Calculations on the (11-20) surface of PtHg2GaPb2 [R-3m] (4.7 Å film) with DFT-PBEsol yield a theoretical bandgap of 0.0 eV.